Computed values

RPBE ΔSCF on r2SCAN+rVV10 geometries gives an N atom (bonded to 2 C and Mo; N-C 1.46 Å, N-Mo 1.96 Å) of intact adsorbed Mo(NMe2)4 on O-precovered Ru(0001) (0.25 ML, hcp sites, 2×2) (surface coverage 0.99 nm⁻²) (remark: not checked against measurements; partly dissociated, with a bond stretched by over 18%) a core-level N 1s binding-energy shift (relative to N bonded to 2 C and Mo in gaseous Mo(NMe2)4, after adding the adsorbate-free surface's work function) of 0.14 eV. PBEsol on HSE06 geometries gives C on Al's site in α-Al2O3 [R-3c] (charge +3, spin 1, about C1 symmetry, nucleus: O with 4 Al at 1.87 to 2.06 Å, 2.44 Å from the atom with the most spin) (remark: the sign means little, as η is near 1) an electric quadrupole interaction constant eQV_zz/h of O-17 of -1.50 MHz. r2SCAN-D4//ωB97X-D3(BJ) predicts that Zn–F bond cleavage on electron attachment to gas-phase ZnF giving F⁻ and neutral Zn (remark: not checked against measurements) has a thermochemical reaction threshold ΔE(0 K) of -0.17 eV. DFT (LDA) gives wurtzite Al0.75Sc0.25N with Y on 16.7% of the cation sites (stress-free, one quasi-random Al28Sc12Y8N48 cell) (remark: the same calculation in r2SCAN+rVV10 missed its lab check) a kt² of 25.4 %. DFT-r2SCAN gives the CsCl-type NiAl(110)/27.6 O atoms per nm²/CsCl-type NiAl(110) junction (lower layer first, close-packed rows parallel) (remark: an idealized interface; a lower structure may exist) a Bader net charge per nm² of interface, O of -48.2 e/nm². ωB97X-D3(BJ) gives gaseous CuCl(PMe3)⁺ (doublet, cation of: chloro(trimethylphosphine)copper) a Cu–Cl separation of 2.075 Å, a Cu–P separation of 2.239 Å and a ∠Cl–Cu–P of 104 °. ωB97M-V/C-PCM//B3LYP-D4 gives the aqueous oxidation of the Ge-Si bond of GeH2-Si on an edge of a ten-atom cage cut from silicon and capped with H, as on a (100) face, with Si elsewhere (a cluster model of SiGe) by HO2⁻ (3 extra explicit H2O, [etchant] = 1 M, multistep oxidation pathway) (remark: this method missed its lab check; ωB97M-V's barriers for Ge and SiGe are far above those from measured etch rates) a Gibbs energy of activation at 25 °C taken as the largest increase from the reactants or any preceding minimum of 44.6 kJ/mol and a per-bond log10 TST rate (rate in s⁻¹) for 1 M etchant at T = 25 °C of 5.0. scalar-relativistic LDA predicts that a free pair of neutral aluminum and potassium atoms (state: lowest found, energy reference: free atoms) (remark: not checked against measurements) has an interatomic potential at 1.5 Å of 11.41 eV, an interatomic potential at 1.6 Å of 8.079 eV, an interatomic potential at 1.8 Å of 4.157 eV, an interatomic potential at 2 Å of 2.073 eV, an interatomic potential at 2.2 Å of 0.878 eV and an interatomic potential at 2.4 Å of 0.198 eV. DFT-r2SCAN gives Zr substituting for W at the unstable stacking fault for 1/2[11-1] slip on (112) in tungsten (W) [Im-3m] a Bader charge of Zr at the site nearest the fault plane of 1.28 e, a nearest-neighbour distance of Zr at the site closest to the fault plane of 2.782 Å, a net atomic charge of Zr from Bader analysis, far from the fault of 1.29 e, a shortest bond length of Zr in the bulk-like region away from the fault of 2.788 Å and a relaxation volume far from the fault of 4.2 Å^3. r2SCAN+rVV10 predicts that the ligand transfer F* + TiCl4 → Cl* + TiFCl3, which hands Cl to a top Zn atom (originally bonded to 5 F) on ZnF2 (110) surface (1.65 nm² surface cell) (remark: not checked against measurements) has an adsorption energy of the unreacted molecule (negative = exothermic) of -1.55 eV, a reaction energy ΔE = E(separated products) − E(separated reactants) of -0.41 eV, a reaction energy from the separated reactants to the adsorbed products, before desorption of -1.02 eV and a desorption energy of the volatile product of 0.61 eV. r2SCAN+rVV10//rev-vdW-DF2 predicts that the surface reaction CF3CO_ads → CCF3_ads + O_ads on single-crystal Ir(111) (remark: the same calculation in rev-vdW-DF2 missed its lab check) has a transition-state energy relative to the adsorbed reactant of 1.47 eV. a collision-limit estimate on ωB97M(2)//PBE0-D3(BJ) predicts that the gas-phase reaction [AlMe2(NEtMe)]2 → 2 AlMe2(NEtMe) (remark: not checked against measurements) has a log10 of an upper bound on the high-pressure rate constant in s⁻¹ at 200 °C of -3.3, a log10 of an upper bound on the high-pressure rate constant in s⁻¹ at 300 °C of 0.9 and a log10 of an upper bound on the high-pressure rate constant in s⁻¹ at 400 °C of 3.8. PBEsol ΔSCF on HSE06 geometries gives an O atom (bonded to 3 Hf at 2.08 to 2.16 Å; 4.3 Å into the amorphous HfO2 from the SiO2/HfO2 interface nearest the channel's upper face) in a stack of HfO2 on SiO2/Si(001) (remark: atoms' shifts narrowly missed their lab check; one small model of the interface; a final state kept from drawing electrons into an empty level; includes this model's interface dipole) an O 1s binding energy shift with respect to the average peak position within the amorphous SiO2 on the upper surface of the channel of -1.58 eV, an O 1s initial-state shift with respect to the average binding energy in the interior of the amorphous SiO2 on top of the channel of -0.25 eV and a final-state term of ΔBE(O 1s) vs. avg. BE inside a-SiO2 on the channel's top side of -1.33 eV. r2SCAN with semicore states gives an In atom (bonded to 6 O at 2.07 to 2.30 Å) in a-InGaZnO4 (cooling rate 270 K/ps) (quenched structure 2, no defects) (remark: such values missed their lab check, which had only other elements; a learned potential made the glass) a quadrupole coupling constant C_Q of ¹¹⁵In of -130 MHz. RPBE on rescaled rev-vdW-DF2 geometries predicts that a single Zn dopant replacing a host atom 4.6 Å under the Ta(110) surface (remark: the same calculation in rev-vdW-DF2 missed its lab check on pure metals) has an E_f(Zn_Ta) with respect to solid Zn and Ta of 0.40 eV. r2SCAN+rVV10 gives an inhibitor layer of ethanol (bound by EtOH → C2H5O* + H*, opening a bond of the surface) on 2×1-reconstructed Si(100) with both atoms of each dimer terminated by one H apiece (in-plane cell area 1.18 nm², areal density of 0.8 molecules/nm²) (remark: this layer may not form) a vacuum-aligned highest occupied level of the slab of -4.96 eV and a conduction-band edge of the slab with respect to the vacuum level of -3.24 eV. transition-state theory on PBEsol with r2SCAN+rVV10's prefactor predicts that an adsorbed Ir monomer on the clean (0001) surface of beta-Si3N4 (remark: the same calculation in r2SCAN+rVV10 missed its lab check on barriers; the surface is metastable, as it has a lower form) has a surface-diffusion hop rate per path, lowest-barrier direction, 25 °C of 1.3e-37 s⁻¹, a surface-diffusion hop rate per path, lowest-barrier direction, 100 °C of 1.1e-27 s⁻¹, a surface-diffusion hop rate per path, lowest-barrier direction, 250 °C of 2.5e-16 s⁻¹ and a surface-diffusion hop rate per path, lowest-barrier direction, 400 °C of 4.8e-10 s⁻¹. transition-state theory on optB88-vdW//r2SCAN+rVV10 (no better than guessing on published processes) gives the initial uptake of MoO2Br2 after the inhibitor aniline (100 Pa; a layer with a one-molecule gap in each cell wherever it stays) on clean Mo(110) surface versus an a-SiO2 surface with 4.1 OH groups per nm² (p_precursor = 10 Pa) (remark: r2SCAN+rVV10 missed its lab check on sticking probabilities; first steps on ideal surfaces, not a film's selectivity; one patch of a glass that a learned potential made; the limits are for a further step that takes 1 s or no time; the slab has a lower form; this approach missed its lab check on selectivity; uptake on Mo(110) may be too high) a lower limit of log10 r_uptake(Mo(110)) − log10 r_uptake(SiO2) at 250 °C of 2.3, a lower limit of log10 r_uptake(Mo(110)) − log10 r_uptake(SiO2) at 400 °C of 2.9, a lower limit of log10 r_uptake(Mo(110)) − log10 r_uptake(SiO2) at 550 °C of 3.2, an upper bound on log10 of the uptake-rate ratio, Mo(110) to SiO2, at 250 °C of 5.2, an upper bound on log10 of the uptake-rate ratio, Mo(110) to SiO2, at 400 °C of 5.1 and an upper bound on log10 of the uptake-rate ratio, Mo(110) to SiO2, at 550 °C of 5.1. PBE0-D3(BJ) on r2SCAN+rVV10 geometries predicts that one CH4 molecule in H-free amorphous silicon oxycarbide with 9 at.% C (Si42C10O64 model) (energetically preferred site in one glass model, centered 3.34 Å from the nearest atom of the unperturbed network, closest approach H–O at 2.77 Å) (remark: not checked against measurements; the glass is a bond-switching model) has an insertion energy (from the gas phase, negative when bound) of -0.36 eV. B3LYP-D4/C-PCM with 12 explicit outer waters gives aqueous [Cr(C3H4N2)(OH)(H2O)4]²⁺ (octahedral, quartet, ligand bound by 1 ring N, protonated at ring N; ligand, in any protonation state: imidazole) an average distance from chromium to the nitrogen donor in the ligand's ring of 2.039 Å, a mean Cr–OH bond distance of 1.925 Å, an average Cr–O_w bond distance of 2.035 Å, a count of donated hydrogen bonds to outer-sphere water of 10 and a number of hydrogen bonds donated to the solute by outer-shell water molecules of 3. harmonic transition-state theory on r2SCAN+rVV10//rev-vdW-DF2 predicts that the reaction CoCl* → Co* + Cl* on Co(0001) (remark: the same calculation in rev-vdW-DF2 missed its lab check on barriers; the saddle has no imaginary mode on a rigid slab) has a log10 of the rate constant of the forward reaction in s⁻¹ at 200 °C of 11.4, a log10 of the rate constant of the forward reaction in s⁻¹ at 300 °C of 11.5, a log10 of the rate constant of the forward reaction in s⁻¹ at 400 °C of 11.6 and a log10 of the reverse reaction rate per site in s⁻¹ at unit coverages and 300 °C of 10.6. rev-vdW-DF2//r2SCAN+rVV10 gives the reaction HfCp2Me2 → Hf(C5H5)Me2* + C5H5* (HfCp2Me2 = bis(cyclopentadienyl)dimethylhafnium) on bare Cu(111) (0.88 nm² cell) (remark: r2SCAN+rVV10 missed its lab check on barriers; crowded by its periodic images) a reaction barrier from the adsorbed state of 1.35 eV and an apparent barrier (transition state vs. separated reactants) of 0.66 eV. r2SCAN+rVV10 gives the etch reaction AlF3(s) + 2 CH4(g) → AlF(CH3)2(g) + 2 HF(g) of bulk solid AlF3 [R-3c] an overall reaction energy per removed atom of 7.23 eV. ωB97M-V/SMD//B3LYP-D4 predicts that the reaction of the NH2O⁻ anion with SiF3–OSiH3 (model compound for SiO2) that cleaves the Si–O linkage in water (extra explicit waters: 3, etchant: 1 M, mechanism: associative) (remark: this method missed its lab check) has a G(TS4) − G(separated reactants) for Si–O bond formation at 25 °C of -49.6 kJ/mol, a ΔG of adduct intermediate IM4 with respect to the separate reactants at 25 °C of -78.6 kJ/mol, a Gibbs energy of the fifth transition state relative to the separated reactants (Si-O breaks and H transfer, 25 °C) of -31.7 kJ/mol and a G_rel of the product complex (25 °C, reference: infinitely separated reactants) of -68.2 kJ/mol. r2SCAN on r2SCAN+rVV10 geometries predicts that an Al atom (bonded to C and Cl, and to 3 Rh of the surface) of intact adsorbed AlMe2Cl on bare Rh(111) (coverage 1.01 per nm²) (remark: partly dissociated, with a bond stretched by over 18%; at best metastable, as a reacted form is lower) has a Q_Bader of Al (ground state) of 2.18 e, a Bader atomic charge q(Al) in the core-hole final state, hole charge counted of 1.66 e and an adsorbate's uptake of Bader electrons in response to core ionisation (overstates the charge transfer) of 1.25. r2SCAN ΔSCF on r2SCAN+rVV10 geometries predicts that a C atom (in C2H5; bonded to 2 H and C, and to 2 Mo of the surface) of reacted AlEt3 (split into C4H10Al (on O) and C2H5 (on Mo)) on Mo(110), with half a layer of O in threefold hollows (2×1) (coverage 0.89 per nm²) (remark: its lab check passed, but had no case like this; other products may be lower) has a C 1s binding energy (referenced to the Fermi level, calibrated to one measured line) of 283.54 eV. rev-vdW-DF2//r2SCAN+rVV10 gives the reaction NH3(g) → NH2* + H* (dissociative adsorption; NH2 goes to the Ga atom and H to the N atom) at two bonded surface atoms (bare Ga and bare N) on clean GaN(10-10) surface with one substitutional aluminum atom at the nearest like top-layer site not directly bonded to the reacting site (1.32 nm² surface cell) (remark: r2SCAN+rVV10 missed its lab check on barriers; a higher saddle may lie on the way; the adsorbed state is at another site) an energy barrier measured from the adsorbed state of 1.21 eV. optB88-vdW//rev-vdW-DF2 gives PH3 adsorbed on Si-terminated PtSi(011) (axes b < a < c) (remark: the same calculation in rev-vdW-DF2 missed its lab check on binding energies) a harmonic-oscillator adsorption free energy at 10 Pa, 200 °C of 0.41 eV, a harmonic-oscillator adsorption free energy at 10 Pa, 300 °C of 0.63 eV and a harmonic-oscillator adsorption free energy at 10 Pa, 400 °C of 0.85 eV. RPBE//rev-vdW-DF2 predicts that the reaction SiCl3N(C(CH3)(NCH3))(CH3)* → SiCl2N(C(CH3)(NCH3))(CH3)* + Cl* on Co/Si-terminated CoSi(100) (remark: DFT didn't follow the whole path) has a transition-state energy relative to the gas-phase reactant of 1.00 eV. r2SCAN+rVV10//rev-vdW-DF2 predicts that dissociation of adsorbed CCHCHCHCHC into 2 adsorbed CHCHC on the Si-terminated Mo3Si(110) surface (remark: not checked against measurements) has a reaction energy with each species adsorbed separately of -0.68 eV. DLPNO-CCSD(T)/CBS//B3LYP-D4 plus ωB97M-V/SMD solvation predicts that the formation of Si(OH)4 and SiH3(CH2SiH3) from H2O and Si(OH)3(CH(SiH3)2) in an aqueous medium (pure water as a continuum only, non-dissociated solutes at 1 mol/L) (remark: checked against only a few measurements) has a Gibbs free energy change for the reaction at 25 °C of -92.4 kJ/mol. r2SCAN-D4//ωB97X-D3(BJ) predicts that the gas-phase dissociative electron attachment e⁻ + SiF4(NMe3) → SiF3(NMe3)⁻ (as loosely held pieces) + F (remark: not checked against measurements) has a thermochemical reaction threshold ΔE(0 K) of 4.98 eV.